First-principles data

- adsorbed SiH$_3$N(CH$_3$)$_2$ on the Si-terminated (10$\bar{1}$2) surface of TaSi$_2$ at a preadsorbed Si coverage of 11.8 atoms nm⁻², surface cell area 1.53 nm²: rev-vdW-DF2 shortest bond from adsorbate N to surface Si 1.99 Å, C-N bond length within the adsorbate 1.50 Å, N-Si bond length within the adsorbate 1.84 Å, longest Si-H bond length within the adsorbate 1.49 Å
- α-cristobalite SiO2(101) with 4.9 single silanols per nm², etch step (*O)2HfF2 + HF(g) → (*O)HfF3 + *OH (HF breaking the Hf-O back bond; once the site has reacted with 1 HF; Hf in place of the reacting Si atom; the site also has a dative bond to *OH), 1.63 nm² cell: r2SCAN+rVV10 (remark: the path runs on past a lower adduct) zero-point correction to the reaction energy (from the separated reactants to the product) 0.10 eV
- Pca2₁ HfO$_2$ with 12.5% Ce on the cation sites, Hf$_{28}$Ce$_4$O$_{64}$ SQS supercell, one configuration, matched to the polar phase's (001) plane at -2% biaxial strain, own lowest-energy orientation: HSE06 on r2SCAN+rVV10 geometries (remark: not checked against measurements) calculated band gap (counting any defect levels) 3.92 eV
- rutile SnO2 [P42/mnm], Hg on Sn's site, charge +1, spin 1/2, about C2h symmetry, nucleus: Sn with 6 O at 2.03 to 2.07 Å, 2.04 Å from the atom with the most spin, mean of 2 alike: PBEsol on HSE06 geometries (remark: the isotropic part lacks core polarization) isotropic ¹¹⁹Sn hyperfine coupling a 79.1 MHz, axial ¹¹⁹Sn hyperfine coupling b (A∥ = a + 2b) -2.96 MHz
- sapphire (Al$_2$O$_3$), Ga–Mg defect pair (Ga$_{\mathrm{Al}}$–Mg$_{\mathrm{Al}}$), charge +2, spin 3/2, about C1 symmetry, nucleus: Ga with 6 O at 1.87 to 2.08 Å, part of the defect, 4.92 Å from the atom with the most spin: PBEsol on HSE06 geometries net spin on the atom (in its Voronoi cell) 0.002 electrons
- decomposition of surface-bound CH$_3$CH(CH$_3$)OH to surface-bound CH$_3$CH(CH$_2$)OH and H on Mo(110) with 10.7 coadsorbed O atoms per nm², surface cell area 1.12 nm²: harmonic transition-state theory on optB88-vdW//rev-vdW-DF2 (remark: the same calculation in rev-vdW-DF2 missed its lab check on clean surfaces' barriers; the layer has a lower arrangement that the search missed; the barrier may be too high, as the path starts above the reactants' lowest state; may be too fast, as any rise to the separated fragments isn't counted) log10 of the forward rate constant in s⁻¹ (200 °C) -2.9, log10 of the forward rate constant in s⁻¹ (300 °C) -0.3, log10 of the forward rate constant in s⁻¹ (400 °C) 1.5
- bilayer of GaSe-type GaInSe2 (Se-Ga-In-Se from the bottom) in AbbA CaaC stacking, site order: bottom to top, uppercase = anion: HSE06-D3(BJ) on r2SCAN+rVV10 geometries (remark: not checked against measurements) electrostatic potential step (vacuum above minus below) -489.2 mV
- SrZrO$_3$ (perovskite, 8 f.u.) with 1 In-for-Zr and 1 Ta-for-Zr substitutions, stress-free P$\bar{1}$ structure, most stable ordering found, pseudocubic frame with a ≤ b ≤ c: DFT-LDA (remark: not checked against measurements) lattice constant a 4.034 Å, lattice constant b 4.047 Å, lattice constant c 4.058 Å, volume per formula unit 66.25 Å³, mean bond angle at the anions that join octahedra 154.5 degrees, largest deviation of a cell angle from 90° 0.6 degrees
- rutile GeO$_2$, Sb–vacancy defect pair (Sb$_{\mathrm{Ge}}$–V$_{\mathrm{Ge}}$), charge -3, atom: Sb with 6 O at 1.86 to 2.05 Å, part of the defect: r2SCAN ΔSCF (remark: such values missed their lab check, which had only other elements) core-level Sb 3d binding-energy shift (relative to Sb on Ge's site at charge +1) -1.82 eV, initial-state part of the Sb 3d shift (relative to Sb on Ge's site at charge +1) -1.84 eV, final-state (screening) part of the Sb 3d shift (relative to Sb on Ge's site at charge +1) 0.02 eV
- baddeleyite-type HfO$_2$, Si–Y defect pair (Si$_{\mathrm{Hf}}$–Y$_{\mathrm{Hf}}$), charge 0, spin 1/2, about C1 symmetry, nucleus: O with 1 Si at 1.74 Å, 1 Hf at 2.24 Å and 1 Y at 2.77 Å, 2.13 Å from the atom with the most spin: PBEsol on HSE06 geometries (remark: a lower, rearranged state exists) isotropic ¹⁷O hyperfine coupling a -45.4 MHz, axial ¹⁷O hyperfine coupling b (A∥ = a + 2b) -66.8 MHz, quadrupole coupling eQVzz/h of ¹⁷O 7.38 MHz, net spin on the atom (in its Voronoi cell) 0.425 electrons
- reaction Cu(iPr-amd)* → Cu* + iPr-amd* on Al-terminated θ-CuAl2(001) precovered with 16.4 H per nm², 1.83 nm² cell, iPr-amd: N,N'-diisopropylacetamidinate: rev-vdW-DF2 (remark: this method missed its lab check on clean surfaces' barriers; the surface itself rearranges; the layer rearranges into a higher form than its reference, and a lower one may exist; may include a further rebuilding of the surface; the barrier may be far too high, as the top wasn't joined to the reactant; no saddle, as the path falls straight to the products) energy of the proposed path's top above the adsorbed reactant 1.50 eV
- Zn4SeS3 [P-43m], Cu on Zn's site, an ordered alloy: G0W0 from r2SCAN + r2SCAN relaxation energies (remark: less sure for a partly filled d or f shell; the host's gap may be too narrow; not converged with the cell's size; not checked against measurements) transition level above valence band (0/-1) 1.32 eV
- H-terminated Si$_{0.5}$Ge$_{0.5}$(100)-(2×1) (one H per dimer atom) after addition of 4.9 HF per nm², recoil ejection of GeH2SiF3 from the surface, 4.507 eV center-of-mass recoil of GeH$_2$SiF$_3$ along the outward normal, with its Ge atom 1.66 Å below the highest atom and 1 Ge-Si bond to the substrate, cell area 1.22 nm², T = 0 K, one trajectory: r2SCAN molecular dynamics (remark: may be off, as the trajectory didn't conserve energy well) gain in potential energy (at 625.3 fs) 3.53 eV, gain in potential energy (at 712.3 fs) 3.32 eV, gain in potential energy (at 790.3 fs) 3.36 eV
- monoclinic InGaZnO$_4$ [#10], Hf–vacancy defect pair (Hf$_{\mathrm{In}}$–V$_{\mathrm{Ga}}$), ordered cation arrangement, at the In site with 6 O nearest neighbours, mean distance 2.19 Å, net magnetization 3 μB in charge state +3 and 2 μB in charge state +2: HSE (remark: the same atoms are lower as another defect; the spin is unsure; such values missed their lab check) relaxation energy (charge +3, from the geometry of charge +2) 0.86 eV, Huang Rhys factor (charge +3, from the geometry of charge +2) 31, effective phonon energy (charge +3, along the +3/+2 configuration coordinate) 22 meV, relaxation energy (charge +2, from the geometry of charge +3) 1.18 eV, Huang Rhys factor (charge +2, from the geometry of charge +3) 35, effective phonon energy (charge +2, along the +3/+2 configuration coordinate) 29 meV
- orthorhombic Hf0.5Zr0.5O2 between W(001) electrodes with 6.0 more O per nm², Hf atom (bonded to 6 O at 2.02 to 2.71 Å and 1 N at 2.14 Å; bonded to the added N; 3.0 Å into the orthorhombic Hf0.5Zr0.5O2 from the electrode's outer plane that the polarization points away from) at N on O's site (1.3 Å outside the electrode's outer plane that the polarization points away from) in a stack: r2SCAN ΔSCF (remark: atoms' shifts narrowly missed their lab check; one small model of the interface; the stack has a lower, rebuilt form; the shift's zero is unsure by a few tenths of an eV; the frozen core made Hf's shifts 21% too large in test molecules) core-level Hf 4f binding-energy shift (relative to the mean line 3 to 5.5 Å from the metal in the orthorhombic Hf0.5Zr0.5O2 without the defect) -0.46 eV
- an extra W atom in organosilicate glass (SiCOH) with two methyl groups to three Si, charge +1, Fermi level at mid-gap, mean over cells' lowest sites: PBEsol on r2SCAN geometries (remark: not checked against measurements; the glass is a bond-switching model) solution energy (against bulk W) 5.97 eV, solution energy (against a free W atom) -3.17 eV
- Ru at the Rh(111)/TiN(001) coincidence interface, 1 solute per 1.00 nm², 16:11 surface unit cell match, twist angle 4.3°, TiN strain 2.4% and -0.8%: r²SCAN (remark: this method missed its lab check; an idealized interface, with no sites tried inside the TiN; the host has moments that may be an artifact) Rice-Wang change in the work of separation per solute atom (negative if embrittling) (solute on the Rh fracture surface) -0.10 eV, change in the work of separation per area (solute on the Rh fracture surface) -0.02 J/m²
- monoclinic BiSbTe$_3$ [#10], Ti on the Bi site (Ti$_{\mathrm{Bi}}$), alloy with an ordered atomic arrangement: DD-RSH-CAM distance from the Ti atom to its nearest neighbour, Te (charge 0) 2.86 Å, displacement of the Ti atom from the lattice site (charge 0) 0.25 Å, distance from the Ti atom to its nearest neighbour, Te (charge -1) 2.94 Å, displacement of the Ti atom from the lattice site (charge -1) 0.19 Å
- gas-phase ion-pair formation e⁻ + ScCl2(NEt2) → ScCl(NEt2)⁺ + Cl⁻ + e⁻: CCSD(T)//ωB97X-D3(BJ) (remark: not checked against measurements) thermochemical threshold energy at 0 K 7.60 eV
- hydroxylated monoclinic ZrO2(-111), with 4.5 bridging OH per nm², surface Zr atom (bonded to 6 O, and to Cl of the adsorbate; 1.5 Å below the adsorbate-free surface's top heavy atom; one of 2 alike) beside intact adsorbed HfCp2Cl2, coverage 0.75 per nm²: HSE06 ΔSCF on r2SCAN+rVV10 geometries (remark: its lab check passed, but had no case like this; partly dissociated, with a bond stretched by over 18%; its calibration, in a metal, may not carry over; at best metastable, as a reacted form is lower; a bond of the surface opens; less sure for a transition metal in a compound) core-level Zr 3d5/2 binding energy (from the vacuum level of the adsorbate-free surface, calibrated to one measured line) 186.22 eV
- the reaction RhF6* → RhF5* + F* on Si-terminated MnP-type RhSi(011) (axes b < a < c) precovered with 7.6 Cl per nm², 1.58 nm² cell: harmonic transition-state theory on optB88-vdW//rev-vdW-DF2 (remark: the same calculation in rev-vdW-DF2 missed its lab check on clean surfaces' barriers; the layer rearranges into a higher form than its reference, and a lower one may exist; any barrier to entering the layer is left out; may be too fast, as any rise to the separated fragments isn't counted) log10 of the reaction probability per collision from the gas (300 °C, if the layer doesn't block it) 0.0
- gaseous Ni(CO)2(OH2), name: aquadicarbonylnickel: binary-encounter-Bethe (BEB) theory on G0W0 levels//ωB97X-D3(BJ) (remark: not checked against measurements) total electron-impact ionization cross section at 50 eV 12.0 Å², total electron-impact ionization cross section at 70 eV 13.4 Å², total electron-impact ionization cross section at 100 eV 13.9 Å², total electron-impact ionization cross section at 200 eV 12.4 Å², total electron-impact ionization cross section at 500 eV 8.28 Å², total electron-impact ionization cross section at 1000 eV 5.31 Å²
- H/Ge(100)-(2×1) (two H per dimer, one on each atom), recoil ejection of GeH from the surface, kick 25° from the outward normal at a random open azimuth to the whole GeH group, which has 3 Ge-Ge bonds to the surface and whose Ge lies 1.45 Å below the highest atom, 1.28 nm² cell at 0 K: HSE06 on r2SCAN geometries (remark: the same calculation in r2SCAN missed its lab check on differences between elements' cohesive energies) frozen-atom removal energy (to take neutral GeH far away with every atom frozen) 5.93 eV
- Si, Zn–Zn defect pair (Zn$_{\mathrm{Si}}$–Zn$_{\mathrm{Si}}$), net magnetization 2 μB (q = 0), 1 μB (q = -1): r²SCAN (remark: the spin is unsure; a lower electronic state was found; such values missed their lab check) relaxation energy (charge 0, from the geometry of charge -1) 0.03 eV, Huang Rhys factor (charge 0, from the geometry of charge -1) 1.1, effective phonon energy (charge 0, along the 0/-1 configuration coordinate) 24 meV, relaxation energy (charge -1, from the geometry of charge 0) 0.03 eV, Huang Rhys factor (charge -1, from the geometry of charge 0) 1.1, effective phonon energy (charge -1, along the 0/-1 configuration coordinate) 24 meV
- bare Ru(0001), band of the rock of NH2 bonded to two Ru (one mode per cell) at the reacting site before the step NH2* → NH* + H* (earlier: NH2 is adsorbed alone), 1.0 nm² cell: r2SCAN+rVV10 (remark: such values missed their lab check in r2SCAN+rVV10) harmonic wavenumber 645 cm-1, harmonic wavenumber with D in place of H 479 cm-1
- amorphous gallium-zinc oxide (1:1 Ga:Zn), O atom (bonded to 2 Ga and 1 Zn; 2.98 Å from the defect) at interstitial H (charge -1; as a hydroxyl; nearest metals Zn at 2.2 Å, Ga at 2.5 Å, Zn at 2.5 Å, Zn at 2.7 Å and Ga at 3.0 Å): r²SCAN (remark: such values missed their lab check; a learned potential made the glass; metals trap two of the electrons) quadrupole coupling C_Q of ¹⁷O -4.90 MHz, field-gradient asymmetry η 0.68
- oxygen vacancy (V_O) in the vicinity of the HfO$_2$/GaN(0001) interface, amorphous HfO$_2$ on GaN(000$\bar{1}$) (N face), interface no. 2, 1.9 Å from the interface into the HfO$_2$, site with 2 Hf nearest neighbours: HISS (remark: one site in one model; shallow levels aren't counted; a nearby site is lower; a lower state of another sort isn't counted; includes a wider rearrangement of the stack; a lower structure may be missing) stable charge with the Fermi level at the VBM of GaN 2 e, stable charge with the Fermi level at the CBM of GaN -1 e
- CH$_3$OH(ads) → CH$_3$O(ads) + H(ads) on Me-amd-precovered (2.5 nm⁻²) Rh(111), 1.57 nm² cell, Me-amd: N,N'-dimethylacetamidinate: RPBE//rev-vdW-DF2 (remark: not checked against measurements) reaction energy (each species adsorbed separately) 0.42 eV
- W diffusion along the coincidence interface of Cu(111) with β-Si3N4(0001), matched at 9:1 surface cells, rotated by 0°, Si3N4 strained by -0.3% and -0.3%: r²SCAN (remark: this method missed its lab check; an idealized interface; may depend on the cell's width) migration barrier of the W interstitial or interstitialcy (along [-101]) 1.82 eV, migration barrier of the W interstitial or interstitialcy (along [1-21]) 1.82 eV
- (2×2)-O_fcc/Ir(111) at θ_O = 0.25, Cl atom (bonded to Ir of the surface) of reacted SOCl2 (split into ClOS (on Ir and O) and Cl (on Ir)), at a coverage of 0.98/nm²: PBEsol ΔSCF on r2SCAN+rVV10 geometries (remark: not checked against measurements; other products may be lower) core-level Cl 2p3/2 binding-energy shift (relative to Cl bonded to S in gaseous SOCl2, after adding the adsorbate-free surface's work function) -3.00 eV
- amorphous In-Ga oxide (In:Ga = 2:1), O atom (bonded to 2 In and 1 Ga; to 3 In and 1 Ga without the defect; 2.98 Å from the defect) at interstitial H (charge -1; as a hydroxyl; nearest metals In at 2.8 Å, In at 2.8 Å, In at 3.0 Å, In at 3.0 Å and In at 3.2 Å): HSE06 on r2SCAN geometries (remark: such values missed their lab check; a learned potential made the glass; metals trap two of the electrons, and in HSE06 such forms are almost never as stable as charge +1; includes a lasting rearrangement of the glass) quadrupole coupling C_Q of ¹⁷O 5.91 MHz
- β-Si3N4(0001) with 6.0 NH2 and 6.0 NH per nm², band of the symmetric N-H stretch of NH2 bonded to Hf (the higher in wavenumber of 2 such; one mode per cell) at the reacting site before the step N-HfCl(NH2)2* + NH3 → N-Hf(NH2)3* + HCl (earlier: HfCl4 binds at N-H and loses Cl as HCl, then NH3 replaces the grafted group's Cl with NH2, releasing HCl (twice)), 1.5 nm² cell: rev-vdW-DF2 (remark: such values missed their lab check in r2SCAN+rVV10) harmonic wavenumber 3387 cm-1